{"compound": "LiMgCd2BeInS6", "space_group": "P2/m", "method": "HSE06, intrinsic part, bands filled at 300 K", "spin Hall conductivity (HSE06) [ħ/e S/cm]": 0, "HSE06 intrinsic SHC for a spin current polarized along its flow direction [ħ/e S/cm]": 1}